Computed values

compound & theory & remark & thermochemical threshold energy at 0 K [eV] \\
\hline
gas-phase dissociative electron attachment e⁻ + BMe2(NH2) → BMe2⁻ + NH2 & r²SCAN-D4//ωB97X-D3(BJ) & not checked against measurements & 5.64 \\
dissociative ionization of gas-phase IF4 by electron impact to give IF3⁺ + F + 2e⁻ & B2GP-PLYP-D3(BJ)//ωB97X-D3(BJ) & not checked against measurements & 12.92 \\